## intermetallic Sr3Mg3CuHg2 (P-62m)
r2SCAN meta-GGA results
heat of formation: -0.29 eV/atom